Calculated properties

Calculations on the reaction HfCp(NMe2)3 → C11H22HfN3* + H* (by C-H scission; HfCp(NMe2)3 = (cyclopentadienyl)tris(dimethylamido)hafnium) at a full inhibitor layer of CF3COOH (bound by CF3COOH → C2OF3* + O* + ½ H2; 3.4 per nm²) on pristine W(110) (1.48 nm² cell) with r2SCAN+rVV10 yield a Bader charge of the reacting W atom at the transition state of 0.42 e, a Bader charge of the reacting C atom at the transition state of 0.49 e and a Bader charge of the reacting H atom at the transition state of -0.19 e.